Computed values

Sr6La2Bi3Sb3 (C2) by DFT (r2SCAN) => E_f -1.27 eV/atom
P4S5 (P2_1), fluorine interstitial by the study of a defect in DD-RSH-CAM (with r²SCAN+rVV10's lattice and size correction) => donor ionisation energy EC − ED calculated with DD-RSH-CAM 1.99 eV, EA − E_VBM of the defect (DD-RSH-CAM) 1.98 eV, min(ET − EV, EC − ET) for the deepest defect level in DD-RSH-CAM 1.98 eV
MoAg40Au15 (P1) by DFT (r2SCAN) => E_f -0.01 eV/atom
TiGe2O6 (C2/c) by hybrid DFT (HSE06) => calculated energy band gap 5.14 eV
Lu24Cu7CoO48 (P-1) by r²SCAN+U => atomic volume 12.2 Å3/atom
Cd2SnSiAs4 (I-4), Ag on Cd's site by the study of a defect (r²SCAN+rVV10, against HSE06's band edges) => formation energy of the defect with the Fermi level at mid-gap, under growth conditions that favour it 0.61 eV, defect formation energy E_f (most stable site, EF at mid-gap, growth conditions favoring the defect) 0.61 eV
PbTiTeO6 (P312) by DFT (r2SCAN) => r2SCAN high-frequency relative permittivity 4.67
MgSi (P2_1/m) by DFT (LDA) => E_f -0.07 eV/atom
Ca3MgO4 (Cmmm), copper interstitial by the study of a defect (r²SCAN, against HSE06's band edges) => formation energy of the defect with the Fermi level at mid-gap, under growth conditions that favour it 2.67 eV, interstitial incorporation energy of copper from its elemental phase, with the Fermi level at the centre of the band gap 2.67 eV
Ca3Os4Si4 (I-43m) by DFT (r2SCAN) => degree of elongation of the equilibrium particle shape 1, flatness of the crystal's equilibrium form 1, mean specific surface energy of the Wulff polyhedron 1.70 J/m², E_form (5 nm NP) -0.301 eV/atom, equilibrium morphology sphericity 0.98, relative area of the {100} form in the equilibrium morphology 1 %
Mg3CdS4 (P-43m), chromium replacing magnesium by the study of a defect (r²SCAN, against HSE06's band edges) => formation energy of the defect with the Fermi level at mid-gap, under growth conditions that favour it 0.91 eV
Y3In5O12 (Ia-3d) by DFT (r2SCAN) => incompressibility 141 GPa
LiLaBi3 (Pbcm) by r²SCAN+rVV10 => E_f -0.69 eV/atom
ErRhP (I4_1md), (110)-oriented surface by DFT (r2SCAN) => electron work function 3.94 eV
SbTeSe4 (P-1) by r²SCAN+rVV10 => incompressibility 12 GPa
CaCo2P2 (I4/mmm), (103)-oriented surface, ISPIN = 1 by r²SCAN+rVV10 => surface energy σ 1.28 J/m²